Calculated properties

Task: estimate the rVV10 result for rhombohedral Hf2PTe2 [R-3m] (constrained to the Hf2PSe2 lattice).
Answer: density of states within about 0.2 eV of the Fermi energy 0.361 states/eV per atom

Task: estimate the OFR2 result for rhombohedral KSbTe2 [R3m].
Answer: hole effective mass (harmonic mean over directions) 0.811 m₀

Q: What does GGA-PBEsol give for Fr2TlInI6 [Fm-3m]?
A: The mean high-frequency relative permittivity is 5.979, the orientationally averaged refractive index in the long-wavelength limit is 2.445 and the linear birefringence (e-ray index minus o-ray index) is 0.000.

Q: What does PET-OMat-S (machine-learned potential) give for AgSiSb [R3m]?
A: The min. optical phonon freq. at Γ (imag. as negative) is 60.13 cm-1.